First-principles data

With r2SCAN meta-GGA, we obtain for lutetium-doped AlN, rocksalt phase, doping level 8.33% of cation sites (σ = 0, single SQS configuration, Al44Lu4N48) (remark: the same calculation in r2SCAN+rVV10 missed its lab check) an energy referenced to the wurtzite polymorph of 350.6 meV per formula unit.